Computed values

the gas-phase reaction Ru(C2H5)Cp(CO)2 + SiH(NH2)3 → RuH(C2H5)(CO)2 + Si(NH2)3(cyclo[CHCHCHCHCH]), second reactant: a molecular model of a hydride on nitride; surface modeled: silicon nitride by ωB97X-D3(BJ) => Ru-C distance (reacting bond in the first reactant) 2.25 Å, Ru-C Mayer bond order (reacting bond in the first reactant) 1.82, Hirshfeld charge on the Ru in the first reactant 0.33 e, Si-H distance (reacting bond in the second reactant) 1.49 Å, Si-H Mayer bond order (reacting bond in the second reactant) 0.95, Hirshfeld charge on the Si in the second reactant 0.42 e
gas-phase ligand exchange Ru(dmpd)2 + Al(CH3)3 → Ru(dmpd)(CH3) + Al(dmpd)(CH3)2, dmpd: 2,4-dimethylpentadienyl by ωB97X-D3(BJ) => Ru-C distance (reacting bond in the first reactant) 2.15 Å, Ru-C Mayer bond order (reacting bond in the first reactant) 2.79, Hirshfeld charge on the Ru in the first reactant 0.38 e, Al-C distance (reacting bond in the second reactant) 1.96 Å, Al-C Mayer bond order (reacting bond in the second reactant) 1.05, Hirshfeld charge on the Al in the second reactant 0.59 e
transition state of the gas-phase protolysis Ru(dmpd)2 + HCl → Ru(dmpd)Cl + Hdmpd, singlet path, step 2 of 2; Hdmpd: 2,4-dimethyl-1,3-pentadiene, dmpd: 2,4-dimethylpentadienyl by ωB97X-D3(BJ) => Ru-C distance (bond that the reaction breaks) 2.19 Å, Ru-C Mayer bond order (bond that the reaction breaks) 2.09, H-Cl distance (bond that the reaction breaks) 2.23 Å, H-Cl Mayer bond order (bond that the reaction breaks) 0.14, Ru-Cl distance (bond that the reaction forms) 3.29 Å, Ru-Cl Mayer bond order (bond that the reaction forms) 0.22
gaseous RuMeF2⁺, quintet, cation of: difluoro(methyl)ruthenium by ωB97X-D3(BJ) (remark: a ground state's spin is unsure) => Ru-C distance 2.007 Å, Ru-F distance (center to ligand) 1.818 Å, C-Ru-F angle 97 degrees, F-Ru-F angle 166 degrees
transition state of the gas-phase ligand exchange Ru(EtCp)(dmpd) + Al(CH3)3 → Ru(dmpd)(CH3) + Al(EtCp)(CH3)2, singlet path, step 1 of 2; dmpd: 2,4-dimethylpentadienyl by ωB97X-D3(BJ) => Ru-C distance (bond that the reaction breaks) 2.16 Å, Ru-C Mayer bond order (bond that the reaction breaks) 1.54, Al-C distance (bond that the reaction breaks) 1.98 Å, Al-C Mayer bond order (bond that the reaction breaks) 0.97, Ru-C distance (bond that the reaction forms) 2.77 Å, Ru-C Mayer bond order (bond that the reaction forms) 0.18
transition state of the gas-phase silylation RuCp2 + SiH4 → Ru(SiH3)Cp + CpH, step 2 of the 2-step path with 2S+1 = 1 by ωB97X-D3(BJ) => Ru-C distance (bond that the reaction breaks) 2.05 Å, Ru-C Mayer bond order (bond that the reaction breaks) 1.67, H-Si distance (bond that the reaction breaks) 2.35 Å, H-Si Mayer bond order (bond that the reaction breaks) 0.13, Ru-Si distance (bond that the reaction forms) 2.36 Å, Ru-Si Mayer bond order (bond that the reaction forms) 0.83
gas-phase reaction RuCp2 + SiF(OSiH3)3 → RuCpF + Si(OSiH3)3(cyclo[CHCHCHCHCH]), second reactant: a molecular model of a fluoride; surface modeled: silica by ωB97X-D3(BJ) => Ru-C distance (reacting bond in the first reactant) 2.17 Å, Ru-C Mayer bond order (reacting bond in the first reactant) 2.44, Hirshfeld charge on the Ru in the first reactant 0.30 e, Si-F distance (reacting bond in the second reactant) 1.58 Å, Si-F Mayer bond order (reacting bond in the second reactant) 1.22, Hirshfeld charge on the Si at the reaction site in the second reactant 0.63 e
gaseous RuMeCl2⁺, triplet, cation of: dichloro(methyl)ruthenium by ωB97X-D3(BJ) (remark: a ground state's spin is unsure) => Ru-C distance 1.989 Å, Ru-Cl distance (center to ligand) 2.106 Å, smallest C-Ru-Cl angle 103 degrees, largest C-Ru-Cl angle 104 degrees, Cl-Ru-Cl angle 111 degrees
the gas-phase protolysis Ru(CH3)Cp(CO)2 + HI → RuCpI(CO)2 + CH4 by ωB97X-D3(BJ) => Ru-C distance (reacting bond in the first reactant) 2.12 Å, Ru-C Mayer bond order (reacting bond in the first reactant) 0.94, Hirshfeld charge on the Ru in the first reactant 0.33 e, H-I distance (reacting bond in the second reactant) 1.61 Å, H-I Mayer bond order (reacting bond in the second reactant) 0.99
gaseous RuMeCl2, name: dichloro(methyl)ruthenium by ωB97X-D3(BJ) => Ru-C distance 2.029 Å, Ru-Cl distance (center to ligand) 2.224 Å, smallest C-Ru-Cl angle 96 degrees, largest C-Ru-Cl angle 100 degrees, Cl-Ru-Cl angle 164 degrees
reactant complex of the gas-phase protolysis Ru(EtCp)(dmpd) + HCl → Ru(dmpd)Cl + EtCpH, singlet; EtCpH: 1-ethylcyclopentadiene, dmpd: 2,4-dimethylpentadienyl by ωB97X-D3(BJ) => Ru-C distance (bond that the reaction breaks) 2.18 Å, Ru-C Mayer bond order (bond that the reaction breaks) 2.24, H-Cl distance (bond that the reaction breaks) 1.31 Å, H-Cl Mayer bond order (bond that the reaction breaks) 0.86, Ru-Cl distance (bond that the reaction forms) 3.83 Å, Ru-Cl Mayer bond order (bond that the reaction forms) 0.04
product complex of the gas-phase protolysis Ru(C2H5)Cp(CO)2 + CH3OH → Ru(C2H5)(CH3O)(CO)2 + CpH, S = 0 by ωB97X-D3(BJ) => Ru-C distance (bond that the reaction breaks) 2.35 Å, Ru-C Mayer bond order (bond that the reaction breaks) 0.76, H-O distance (bond that the reaction breaks) 2.45 Å, H-O Mayer bond order (bond that the reaction breaks) 0.00, Ru-O distance (bond that the reaction forms) 2.01 Å, Ru-O Mayer bond order (bond that the reaction forms) 0.69